activated complex of the gas-phase reaction in which SiHCl3 silylates RuCl4 to yield Ru(SiCl3)Cl3 and HCl, S = 0 pathway / ωB97X-D3(BJ) / interatomic distance R(H-Cl) of the incipient bond: 1.98 Å / forming-bond H-Cl Mayer BO: 0.10
pre-reaction complex of the gas-phase protolysis YCl3 + (CH3)3CNH2 → Y((CH3)3CNH)Cl2 + HCl, total electron spin 0 / ωB97X-D3(BJ) / H–Cl distance (bond formed in the reaction): 3.18 Å / Mayer bond index of the H-Cl bond that the reaction creates: 0.00
gas-phase silylation Ni(tmeda)Cl2 + SiHCl3 → Ni(SiCl3)(tmeda)Cl + HCl, tmeda: tetramethylethylenediamine / ωB97X-D3(BJ) / r_H–Cl (new bond in product 2): 1.28 Å / Mayer bond index for the H-Cl bond formed in the second product: 0.99
the transition state of the gas-phase protolysis WOCl4 + CH3SH → WO(CH3S)Cl3 + HCl, singlet path / ωB97X-D3(BJ) / interatomic distance R(H-Cl) of the incipient bond: 1.53 Å / forming-bond H-Cl Mayer BO: 0.49
gas-phase protonolysis TS for CoCl2 + HCOOH → Co(HCOO)Cl + HCl, multiplicity 4 / ωB97X-D3(BJ) / interatomic distance R(H-Cl) of the incipient bond: 1.35 Å / forming-bond H-Cl Mayer BO: 0.80
gas-phase reaction HfCpCl3 + Si(NH2)(OSiH3)3 → Hf(NHSi(OSiH3)3)CpCl2 + HCl, second reactant: a molecular model of an amino group on oxide; surface modeled: silicon oxynitride / ωB97X-D3(BJ) / r_H–Cl (new bond in product 2): 1.28 Å / Mayer bond index for the H-Cl bond formed in the second product: 0.99
initial complex formed between NbCl5 and PH3 in the gas phase before protolytic cleavage to Nb(PH2)Cl4 and HCl, total electron spin 0 / ωB97X-D3(BJ) / H–Cl distance (bond formed in the reaction): 3.19 Å / Mayer bond index of the H-Cl bond that the reaction creates: 0.00